Calculated properties

1. Cd₃Zr₂ (I4/mmm, no. 139): GGA-PBEsol formation energy -0.12 eV per atom
2. Er2Rh9B6 (P6/mmm): r²SCAN formation energy -0.71 eV per atom
3. Nb₃TeS₃ (P6₃/m, no. 176): r2SCAN+rVV10 formation energy -1.00 eV per atom
4. HfAgCsSe₃ (Cmcm, no. 63): r2SCAN+rVV10 formation energy -1.22 eV per atom
5. Na2MgI2Br2 (Cmmm): r2SCAN+rVV10 formation energy -1.55 eV per atom
6. Al₂Ca₂Ge₂Te (R-3m, no. 166): r²SCAN formation energy -0.87 eV per atom
7. In₃AsSe₆ (P-1, no. 2), no spin: r2SCAN+rVV10 formation energy -0.52 eV per atom
8. Pt₂₄IrCo₇ (Pm-3m, no. 221): r²SCAN formation energy -0.11 eV per atom
9. Ir₃Na₂O₉ (Cmcm, no. 63): r²SCAN formation energy -1.01 eV per atom
10. Bi₄Zn₃CoHf₁₀Cs (P4mm, no. 99): r²SCAN formation energy -0.26 eV per atom
11. Be₃Zn₄Si₃O₁₃ (P-43n, no. 218): r²SCAN formation energy -2.53 eV per atom
12. KSbS2 (C2/c): GGA-PBEsol formation energy -0.75 eV per atom